| Formula | Symmetry | System | Method | Remark | Result |
|---|---|---|---|---|---|
| gas-phase oxidative addition of Si2H6 to Rh(CH2CHCH2)(CO) to form Rh(CH2CHCH2)(SiH3)2(CO) | - | - | ωB97X-D3(BJ) | the bond is only partly broken in the product | reaction entropy at 298 K and 1 bar -169.4 J/(mol K); zero-point contribution to the reaction enthalpy 8.1 kJ/mol |
| the reaction Pt(Cp)* → Pt* + (Cp)* on Si-terminated PtSi(011) (axes b < a < c) | - | - | rev-vdW-DF2 | this method missed its lab check; the saddle has no imaginary mode on a rigid slab | activation barrier from the adsorbed reactant 0.76 eV |
| t-HfO2 (112) slab in vacuum (P42/nmc, 8 cation layers) | - | hkl for a 3.6 × 3.6 × 5.2 Å cell, 1 O_ads (peroxo) per 36 Å² cell per side | r2SCAN+rVV10 | not checked against measurements | surface stress along the cell's 5.04 Å edge (positive if tensile) -2.25 N/m; surface stress perpendicular to the cell's 5.04 Å edge (positive if tensile) 6.68 N/m; magnitude of the shear surface stress along the cell's 5.04 Å edge 0.22 N/m |
| quartz (O2Si) | No. 154 | complex formed by O-site C and O-site N, charge 0, spin 1/2, about C1 symmetry, nucleus: O with 2 Si at 1.61 to 1.62 Å, 2.81 Å from the atom with the most spin | HSE | - | principal ¹⁷O hyperfine value (smallest in size) -21.6 MHz; principal ¹⁷O hyperfine value (middle in size) -21.8 MHz; principal ¹⁷O hyperfine value (largest in size) -29.3 MHz; core-polarization part of the isotropic ¹⁷O hyperfine coupling 1.37 MHz |
| reaction Ni(CH2CCH2)(Cp)* → Ni(Cp)* + CH2CCH2* on Ni-terminated δ-Ni2Si(100) (axes b < a < c) | - | - | r2SCAN+rVV10//rev-vdW-DF2 | this method puts whole depositions too far uphill | reaction energy (each species adsorbed separately) -0.08 eV |
| the product complex of the gas-phase abstraction TaCl5 + SiCl3 → TaCl4 + SiCl4 | - | doublet | PBE0-D3(BJ)//ωB97X-D3(BJ) | not checked against measurements; strong spin-orbit coupling is left out | enthalpy at 298 K relative to the separated reactants -81.6 kJ/mol |
| gas-phase dissociation Hf(NEt2)2 → Hf(NEt2) + NEt2 | - | - | PBE0-D3(BJ)//ωB97X-D3(BJ) | not checked against measurements | bond dissociation energy at 0 K 3.63 eV |
| (NH2 + H)/AlN(10-10) at full coverage (one NH2 atop each surface Al, one H atop each surface N) | - | band of the symmetric N-H stretch of weakly hydrogen-bonded NH2 bonded to Al and Hf (one mode per cell) at the reacting site after the step N-H* + Hf(NMe2)4 → N-Hf(NMe2)3* + HNMe2, slab model with a cell area of 0.9 nm² | GGA-PBEsol | not checked against measurements; the product may have lower forms; rough, from few k-points | infrared intensity (per cell, summed over both in-plane directions) 190 km/mol |
| Al3Ti | I4/mmm | D022 structure | PBEsol on rescaled r2SCAN geometries | not checked against measurements | bulk ballistic conductance per area at 300 K (along [110]) 0.490 ×10¹⁵ S/m² |
| amorphous In-Ga oxide (In:Ga = 3:1) | - | O atom (bonded to 4 In; 3.44 Å from the defect) at an O vacancy (charge 0; the missing O was bonded to 3 In; nearest metals In at 1.8 Å, In at 2.2 Å, In at 2.3 Å, In at 2.8 Å and Ga at 3.8 Å) | r²SCAN | not checked against measurements; a learned potential made the glass; with the core hole its sign may differ | initial-state O 1s binding-energy shift (relative to its element's mean in the defect-free film) 0.32 eV; initial-state O 1s binding-energy shift (relative to the same atom without the defect) -0.09 eV |
| beta-N4Si3 | No. 176 | complex formed by Si-site Ge and a N-site vacancy, nitrogen site having 3 silicon neighbours, mean distance 1.73 Å, excess of spin-up over spin-down worth 1 μB at charge 0 and 0 μB at charge -1, charge -1 relaxed to a metastable form | DD-r2SCAN | - | transition level above valence band (0/-1) 3.64 eV; transition level below conduction band (0/-1) 3.31 eV |
| H-terminated Si(111) (one H per surface Si atom) | - | etch step (*Si)GeF3 + HF(g) → *SiH + GeF4(g) (HF breaking the last Ge-Si back bond), lateral cell size: 1.15 nm² | r2SCAN+rVV10 | - | Ge-F distance at the transition state (a bond that the reaction forms) 1.92 Å; Si-H distance at the transition state (a bond that the reaction forms) 1.72 Å; F-H distance at the transition state (a bond that the reaction breaks) 1.36 Å; Ge-Si distance at the transition state (a bond that the reaction breaks) 2.66 Å; lower bound on the transition state's imaginary frequency 902 cm-1 |